Relaxed structures from a DFT study of Si on In's site at the P core of the Lomer edge dislocation in InP (F-43m)

They can include metastable forms and reference structures, such as a clean host or a free molecule. Learned potentials proposed many of the starting structures, and made any amorphous part.

The defect in the dipole's cell (In279P280Si, charge +1), relaxed in r2SCAN:
560
Lattice="20.6708 -20.9767 -2.0937 20.6722 20.9767 2.0832 0 0 16.707" pbc="T T T"
In 20.691 -18.768 -0.006
P 22.85 -17.264 -0.007
P 18.709 -17.225 -0.005
In 21.257 -12.779 -0.005
In 25.392 -12.806 -0.008
In 17.207 -12.644 -0.004
In 13.131 -12.443 -0.003
P 23.344 -11.265 -0.007
P 27.555 -11.347 -0.009
P 19.283 -11.201 -0.004
P 11.022 -11.093 -0.003
P 15.232 -11.096 -0.004
In 8.951 -6.914 -0.002
In 13.093 -6.914 -0.003
In 17.189 -6.83 -0.004
In 21.2 -6.739 -0.005
In 25.348 -6.741 -0.007
In 29.571 -6.629 0.036
In 33.816 -6.629 0.035
P 11.022 -5.533 -0.003
P 6.931 -5.432 -0.002
P 15.113 -5.432 -0.003
P 19.129 -5.226 -0.005
P 23.242 -5.223 -0.008
P 27.414 -5.172 -0.017
P 35.973 -5.172 -0.019
In 9.652 -1.224 -0.004
In 12.392 -1.224 -0.001
In 1.554 -0.769 0.001
In 5.718 -0.847 -0.001
In 16.326 -0.847 -0.004
In 20.49 -0.769 -0.004
In 24.714 -0.739 -0.003
In 29.062 -0.693 -0.001
In 34.323 -0.693 -0.003
In 38.673 -0.738 -0.006
P 31.694 -4.918 0.184
P 20.209 -20.217 2.081
In 18.994 -15.753 2.081
In 23.118 -15.788 2.082
P 21.103 -14.257 2.082
P 25.277 -14.313 2.081
P 17.118 -14.08 2.084
In 19.295 -9.754 2.084
In 23.357 -9.764 2.082
In 27.537 -9.807 2.081
In 11.022 -9.688 2.086
In 15.218 -9.69 2.085
P 8.921 -8.321 2.086
P 13.122 -8.321 2.085
P 17.273 -8.252 2.085
P 25.451 -8.257 2.081
P 21.315 -8.218 2.083
P 29.624 -8.215 2.081
In 11.022 -4.125 2.086
In 7.06 -4.014 2.086
In 14.985 -4.014 2.085
In 18.911 -3.763 2.083
In 23.049 -3.739 2.082
In 27.323 -3.694 2.081
In 36.065 -3.694 2.079
Si 31.694 -3.552 2.08
P 9.069 -2.575 2.084
P 12.975 -2.575 2.087
P 5.245 -2.281 2.087
P 16.799 -2.28 2.084
P 29.613 -2.261 2.08
P 33.775 -2.261 2.079
P 20.907 -2.225 2.083
P 25.108 -2.216 2.082
P 38.28 -2.216 2.078
In 8.5 2.006 2.086
In 13.544 2.006 2.084
In 4.203 2.178 2.087
In 17.841 2.178 2.083
In 22.024 2.208 2.082
In 26.126 2.228 2.082
In 37.261 2.229 2.078
In 29.911 2.77 2.079
In 33.477 2.77 2.081
P 11.022 3.207 2.085
P 6.453 3.61 2.086
P 15.592 3.609 2.084
P 19.865 3.713 2.083
P 24.006 3.751 2.083
P 27.805 4.074 2.08
P 35.583 4.075 2.08
P 31.694 4.474 2.08
In 8.942 8.005 2.086
In 13.103 8.005 2.085
In 17.324 8.171 2.083
In 21.459 8.198 2.083
In 25.509 8.332 2.082
In 29.585 8.534 2.081
P 11.023 9.605 2.083
P 15.161 9.63 2.083
P 19.372 9.711 2.084
P 23.433 9.775 2.082
P 27.483 9.88 2.082
In 25.527 14.147 2.082
In 17.369 14.235 2.084
In 21.516 14.237 2.084
P 19.475 15.754 2.082
P 23.587 15.75 2.082
P 31.694 -4.918 3.976
In 29.571 -6.629 4.125
In 33.816 -6.629 4.124
In 20.694 -18.767 4.168
P 22.853 -17.263 4.17
P 18.711 -17.225 4.166
In 21.257 -12.779 4.17
In 25.393 -12.806 4.171
In 17.207 -12.644 4.172
In 13.131 -12.444 4.174
P 23.344 -11.265 4.17
P 27.555 -11.347 4.171
P 19.284 -11.202 4.172
P 11.022 -11.094 4.174
P 15.232 -11.096 4.173
In 8.951 -6.914 4.175
In 13.093 -6.914 4.173
In 17.189 -6.83 4.173
In 21.2 -6.74 4.17
In 25.348 -6.741 4.17
P 11.022 -5.533 4.174
P 6.931 -5.432 4.175
P 15.112 -5.432 4.173
P 19.129 -5.227 4.172
P 23.241 -5.223 4.172
P 27.414 -5.172 4.179
P 35.973 -5.173 4.177
In 9.652 -1.223 4.172
In 12.392 -1.224 4.175
In 1.554 -0.769 4.175
In 5.718 -0.847 4.175
In 16.326 -0.847 4.171
In 20.49 -0.769 4.17
In 24.714 -0.739 4.167
In 29.065 -0.694 4.162
In 34.324 -0.693 4.162
In 38.673 -0.739 4.163
P 7.93 0.616 4.174
P 14.114 0.616 4.173
P 3.742 0.733 4.176
P 18.302 0.733 4.171
P 22.506 0.759 4.169
P 26.759 0.789 4.154
P 36.629 0.79 4.151
P 30.58 1.382 4.162
P 32.806 1.381 4.162
In 11.022 4.8 4.173
In 6.649 5.1 4.174
In 15.395 5.1 4.172
In 19.597 5.189 4.171
In 23.722 5.224 4.168
In 27.696 5.512 4.168
In 35.691 5.512 4.168
In 31.694 5.832 4.168
P 8.919 6.442 4.174
P 13.126 6.441 4.173
P 17.438 6.664 4.172
P 21.612 6.72 4.17
P 25.597 6.896 4.17
P 29.589 7.138 4.169
P 33.799 7.138 4.168
In 11.023 11.152 4.174
In 15.179 11.169 4.173
In 19.359 11.212 4.172
In 23.421 11.223 4.17
In 27.498 11.286 4.17
P 17.266 12.72 4.173
P 25.443 12.725 4.17
P 13.093 12.762 4.173
P 21.401 12.758 4.171
In 19.667 17.238 4.172
In 23.805 17.213 4.171
P 21.809 18.752 4.171
In 27.556 -9.781 6.247
P 29.639 -8.169 6.232
In 31.694 -3.469 6.217
In 26.125 2.229 6.244
In 37.262 2.23 6.241
P 20.231 -20.21 6.261
In 18.996 -15.752 6.254
In 23.121 -15.786 6.258
P 21.105 -14.256 6.258
P 25.28 -14.311 6.259
P 17.118 -14.082 6.259
In 19.296 -9.754 6.26
In 23.361 -9.763 6.258
In 11.022 -9.689 6.263
In 15.218 -9.692 6.262
P 8.921 -8.322 6.263
P 13.122 -8.322 6.262
P 17.273 -8.253 6.261
P 25.452 -8.254 6.258
P 21.316 -8.218 6.259
In 11.022 -4.124 6.263
In 7.065 -4.014 6.263
In 14.98 -4.015 6.262
In 18.897 -3.764 6.261
In 23.013 -3.738 6.262
In 27.251 -3.659 6.27
In 36.138 -3.66 6.268
P 9.072 -2.574 6.261
P 12.972 -2.574 6.264
P 5.254 -2.279 6.265
P 16.79 -2.279 6.261
P 20.883 -2.221 6.261
P 25.047 -2.206 6.261
P 38.341 -2.206 6.258
P 29.368 -2.125 6.27
P 34.021 -2.126 6.269
In 8.501 2.006 6.263
In 13.543 2.006 6.261
In 4.206 2.179 6.263
In 17.838 2.179 6.259
In 22.021 2.209 6.256
In 29.914 2.759 6.262
In 33.472 2.757 6.263
P 11.022 3.207 6.262
P 6.455 3.61 6.263
P 15.59 3.61 6.261
P 19.863 3.714 6.259
P 24.004 3.751 6.253
P 27.809 4.07 6.254
P 35.576 4.069 6.253
P 31.694 4.467 6.251
In 8.943 8.005 6.262
In 13.103 8.005 6.261
In 17.323 8.171 6.261
In 21.459 8.198 6.258
In 25.508 8.332 6.258
In 29.584 8.533 6.258
P 11.023 9.605 6.265
P 15.16 9.63 6.263
P 19.371 9.711 6.26
P 23.432 9.775 6.258
P 27.483 9.88 6.258
In 25.528 14.146 6.258
In 17.369 14.235 6.261
In 21.516 14.237 6.259
P 23.587 15.75 6.26
P 19.475 15.753 6.262
In 20.706 -18.762 8.349
P 22.862 -17.258 8.349
P 18.728 -17.213 8.349
In 21.258 -12.78 8.348
In 25.4 -12.797 8.344
In 17.208 -12.647 8.349
In 13.131 -12.45 8.35
P 23.345 -11.265 8.347
P 27.561 -11.331 8.34
P 19.283 -11.203 8.348
P 15.231 -11.1 8.349
In 13.093 -6.915 8.35
In 17.187 -6.832 8.349
In 21.197 -6.741 8.348
In 25.35 -6.736 8.348
In 29.583 -6.641 8.34
In 33.804 -6.641 8.34
P 15.111 -5.433 8.35
P 19.125 -5.227 8.348
P 23.235 -5.225 8.348
P 27.412 -5.175 8.349
P 35.975 -5.175 8.348
P 31.694 -5.046 8.307
In 9.653 -1.223 8.349
In 16.318 -0.846 8.349
In 20.473 -0.767 8.349
In 24.68 -0.733 8.35
In 38.707 -0.733 8.346
P 18.291 0.737 8.349
P 22.484 0.767 8.348
P 26.703 0.822 8.348
P 36.686 0.823 8.345
P 30.576 1.378 8.347
P 32.808 1.375 8.347
In 15.393 5.102 8.349
In 19.594 5.19 8.347
In 23.72 5.225 8.342
In 27.694 5.507 8.345
In 35.693 5.507 8.343
In 31.694 5.826 8.341
P 21.61 6.72 8.346
P 25.597 6.895 8.345
P 29.588 7.133 8.343
P 33.799 7.133 8.342
In 11.023 11.179 8.343
In 15.16 11.196 8.339
In 19.356 11.213 8.349
In 23.42 11.223 8.347
In 27.498 11.284 8.347
P 17.264 12.723 8.35
P 25.443 12.723 8.347
P 13.077 12.808 8.325
P 21.4 12.758 8.347
In 23.82 17.213 8.349
P 21.833 18.756 8.349
P 11.022 -11.098 8.35
In 8.951 -6.915 8.351
P 11.022 -5.533 8.351
P 6.933 -5.432 8.351
In 12.392 -1.224 8.353
In 1.571 -0.766 8.354
In 5.726 -0.846 8.353
In 28.966 -0.64 8.355
In 34.424 -0.64 8.354
P 7.935 0.618 8.352
P 14.109 0.619 8.351
P 3.753 0.737 8.354
In 11.022 4.803 8.35
In 6.652 5.102 8.352
P 8.92 6.445 8.352
P 13.125 6.445 8.351
P 17.436 6.665 8.35
In 19.704 17.238 8.351
P 20.231 -20.21 10.437
In 18.997 -15.751 10.442
In 23.125 -15.782 10.438
P 21.107 -14.255 10.438
P 25.284 -14.303 10.436
P 17.119 -14.081 10.439
In 19.294 -9.755 10.437
In 23.359 -9.762 10.435
In 27.55 -9.789 10.435
In 11.022 -9.69 10.437
In 15.217 -9.693 10.436
P 8.922 -8.323 10.439
P 13.122 -8.323 10.437
P 17.272 -8.254 10.437
P 25.449 -8.256 10.435
P 21.313 -8.219 10.436
P 29.625 -8.191 10.434
In 11.022 -4.125 10.439
In 7.066 -4.016 10.439
In 14.979 -4.016 10.438
In 18.894 -3.765 10.437
In 23.009 -3.739 10.436
In 27.253 -3.659 10.434
In 36.135 -3.659 10.433
In 31.694 -3.505 10.434
P 9.072 -2.574 10.438
P 12.972 -2.575 10.44
P 5.256 -2.279 10.441
P 16.788 -2.279 10.437
P 20.879 -2.221 10.437
P 25.042 -2.207 10.435
P 38.345 -2.207 10.432
P 29.363 -2.12 10.434
P 34.025 -2.12 10.433
In 8.505 2.008 10.441
In 13.54 2.008 10.439
In 4.213 2.181 10.442
In 17.831 2.181 10.437
In 22.01 2.214 10.437
In 26.103 2.252 10.435
In 37.285 2.252 10.432
In 29.917 2.766 10.435
In 33.47 2.764 10.432
P 11.022 3.212 10.441
P 6.459 3.614 10.442
P 15.585 3.613 10.44
P 19.854 3.718 10.438
P 23.987 3.763 10.436
P 27.808 4.072 10.435
P 35.578 4.071 10.433
P 31.694 4.475 10.434
In 8.945 8.016 10.437
In 13.1 8.016 10.436
In 17.316 8.18 10.435
In 21.458 8.197 10.436
In 25.508 8.329 10.435
In 29.585 8.527 10.434
P 11.023 9.621 10.435
P 15.155 9.645 10.432
P 19.371 9.712 10.437
P 23.432 9.774 10.435
P 27.484 9.876 10.434
In 25.529 14.145 10.435
In 17.366 14.241 10.44
In 21.519 14.235 10.437
P 23.591 15.749 10.436
P 19.481 15.752 10.438
In 20.695 -18.766 12.528
P 22.854 -17.261 12.524
P 18.712 -17.224 12.531
In 21.259 -12.778 12.527
In 25.4 -12.796 12.527
In 17.208 -12.644 12.526
In 13.132 -12.444 12.526
P 23.346 -11.263 12.525
P 27.561 -11.331 12.53
P 19.284 -11.201 12.526
P 11.022 -11.094 12.527
P 15.233 -11.096 12.526
In 8.951 -6.916 12.527
In 13.092 -6.915 12.526
In 17.187 -6.832 12.526
In 21.197 -6.741 12.524
In 25.35 -6.736 12.521
In 29.583 -6.641 12.528
In 33.804 -6.64 12.527
P 11.022 -5.534 12.527
P 6.933 -5.433 12.528
P 15.111 -5.433 12.527
P 19.125 -5.228 12.525
P 23.235 -5.225 12.523
P 27.412 -5.175 12.52
P 35.975 -5.175 12.518
In 9.653 -1.224 12.526
In 12.392 -1.224 12.529
In 1.571 -0.767 12.53
In 5.726 -0.847 12.529
In 16.318 -0.847 12.526
In 20.473 -0.767 12.524
In 24.68 -0.734 12.521
In 38.707 -0.733 12.518
In 28.965 -0.64 12.513
In 34.422 -0.64 12.512
P 7.935 0.618 12.528
P 14.109 0.618 12.527
P 3.753 0.736 12.53
P 18.291 0.736 12.525
P 22.484 0.767 12.524
P 26.702 0.822 12.523
P 36.685 0.823 12.52
P 30.578 1.376 12.521
P 32.81 1.377 12.52
In 11.022 4.809 12.528
In 6.654 5.107 12.53
In 15.391 5.107 12.527
In 19.59 5.195 12.527
In 23.719 5.226 12.53
In 27.694 5.507 12.525
In 35.693 5.508 12.522
In 31.694 5.827 12.526
P 8.921 6.453 12.528
P 13.124 6.453 12.527
P 17.432 6.673 12.527
P 21.609 6.722 12.527
P 25.596 6.895 12.525
P 29.588 7.133 12.525
P 33.799 7.134 12.524
In 11.023 11.178 12.527
In 15.166 11.188 12.527
In 19.357 11.214 12.526
In 23.422 11.222 12.524
In 27.499 11.283 12.522
P 17.267 12.721 12.526
P 25.444 12.723 12.523
P 13.091 12.786 12.527
P 21.403 12.757 12.525
In 19.708 17.238 12.525
In 23.822 17.212 12.524
P 21.837 18.756 12.525
P 31.694 -5.046 12.56
P 20.209 -20.217 14.615
In 18.994 -15.752 14.616
In 23.119 -15.787 14.613
P 21.104 -14.256 14.614
P 25.278 -14.312 14.611
P 17.119 -14.08 14.615
In 19.296 -9.753 14.615
In 23.361 -9.762 14.613
In 27.556 -9.78 14.623
In 11.022 -9.688 14.615
In 15.218 -9.69 14.615
P 8.921 -8.321 14.617
P 13.122 -8.321 14.615
P 17.273 -8.252 14.615
P 25.452 -8.253 14.611
P 21.316 -8.218 14.614
P 29.64 -8.168 14.636
In 11.022 -4.125 14.615
In 7.065 -4.015 14.616
In 14.98 -4.016 14.615
In 18.896 -3.764 14.613
In 23.013 -3.739 14.61
In 27.25 -3.659 14.599
In 36.137 -3.66 14.597
In 31.693 -3.469 14.65
P 9.072 -2.575 14.614
P 12.972 -2.575 14.617
P 5.254 -2.279 14.617
P 16.79 -2.279 14.613
P 20.883 -2.222 14.612
P 25.047 -2.207 14.61
P 38.34 -2.206 14.606
P 29.367 -2.125 14.598
P 34.02 -2.125 14.597
In 8.502 2.007 14.617
In 13.543 2.007 14.615
In 4.207 2.18 14.619
In 17.837 2.18 14.614
In 22.02 2.21 14.616
In 26.125 2.23 14.627
In 37.263 2.231 14.623
In 29.915 2.758 14.606
In 33.473 2.759 14.604
P 11.022 3.21 14.615
P 6.456 3.612 14.616
P 15.589 3.612 14.614
P 19.861 3.715 14.613
P 24.003 3.752 14.618
P 27.81 4.069 14.615
P 35.578 4.07 14.613
P 31.694 4.467 14.616
In 8.945 8.017 14.619
In 13.1 8.016 14.618
In 17.316 8.18 14.618
In 21.457 8.199 14.615
In 25.508 8.333 14.613
In 29.584 8.533 14.611
P 11.023 9.621 14.62
P 15.155 9.646 14.622
P 19.37 9.713 14.615
P 23.432 9.776 14.613
P 27.483 9.88 14.612
In 25.53 14.145 14.611
In 17.366 14.241 14.612
In 21.519 14.235 14.613
P 23.591 15.749 14.613
P 19.481 15.752 14.613
P 7.931 0.616 16.705
P 14.113 0.616 16.703
P 3.742 0.733 16.707
P 18.302 0.733 16.702
P 22.506 0.76 16.702
P 26.758 0.79 16.716
P 36.629 0.79 16.713
P 30.582 1.38 16.705
P 32.808 1.383 16.705
In 11.022 4.802 16.704
In 6.651 5.102 16.705
In 15.394 5.102 16.703
In 19.597 5.19 16.702
In 23.722 5.224 16.704
In 27.696 5.512 16.7
In 35.692 5.512 16.699
In 31.694 5.833 16.699
P 8.919 6.445 16.703
P 13.125 6.444 16.702
P 17.437 6.665 16.701
P 21.612 6.72 16.702
P 25.597 6.896 16.7
P 29.589 7.138 16.7
P 33.799 7.139 16.699
In 11.023 11.179 16.712
In 15.16 11.196 16.715
In 19.355 11.214 16.703
In 23.42 11.224 16.701
In 27.498 11.286 16.7
P 17.264 12.723 16.703
P 25.443 12.725 16.701
P 13.077 12.808 16.729
P 21.4 12.759 16.703
In 19.704 17.238 16.699
In 23.82 17.212 16.7
P 21.833 18.755 16.7
